{"compound": "Cs2NaTlW2O8", "space_group": "P-3m1", "method": "HSE06", "atomic volume [Å³/atom]": 20.6}
{"compound": "Ca2AlAsS2", "space_group": "R3m", "method": "r2SCAN", "atomic volume [Å³/atom]": 23.2}
{"compound": "Cs2PdBr3Cl", "space_group": "Amm2", "system": "temperature: 300", "method": "Boltzmann equation in PET-MAD, on a structure that the potential relaxed and DFT didn't", "coherence fraction κC/κL at 300 K (MLIP, BTE) [%]": 18, "Γ_4ph/Γ_total of heat-carrying modes (300 K, BTE, ML potential) [%]": 14, "phonon mean free path at 50% cumulative lattice thermal conductivity at 300 K (BTE, machine-learning potential) [nm]": 8.2, "a-axis lattice thermal conductivity at 300 K (BTE, machine-learned potential) [W/(m K)]": 0.43, "b-axis lattice thermal conductivity at 300 K (machine-learned interatomic potential, phonon BTE) [W/(m K)]": 0.34, "lattice thermal conductivity along [001] at 300 K obtained by solving the BTE with MLIP force constants [W/(m K)]": 0.38}
{"compound": "LiLu3O5", "space_group": "P-1", "method": "r2SCAN", "atomic volume [Å³/atom]": 12.9}